DFT results

| Compound | Symmetry | Functional | Density [g/cm³] | Energy above competing phases [meV/atom] | Cohesive energy [eV/atom] | States at Fermi level [per eV per atom] | measured |
|---|---|---|---|---|---|---|---|
| tetragonal USbAs | P4/nmm, #129 | PBE | 10.03 | 10 | 4.48 | 2.15 | density = 9.9 g/cm³ (Cu2Sb type, X-ray density, X-ray diffraction) |